{"formula": "2H-WSe₂", "case": "La on the W site (La_W)", "xc": "r2SCAN+rVV10", "nearest-neighbor La-Se distance (charge state 0) [angstrom]": 2.79, "off-centre displacement of the La atom at charge 0 [angstrom]": 0.02}
{"formula": "alpha-GeSe", "case": "La on the Ge site (La_Ge)", "xc": "DFT-HSE06", "nearest-neighbor La-Se distance (charge state +1) [angstrom]": 2.96, "off-centre displacement of the La atom at charge +1 [angstrom]": 0.63}